[DFT-r2SCAN] B4CaTa (space group P6/mmm): CIE 1976 lightness = 77, a* (CIELAB colour) = -2, b* = 13, CIELAB chroma C* = 13
[DFT-HSE06] Ca2EuIrO6 (space group R-3): computed minimum direct energy gap = 1.34 eV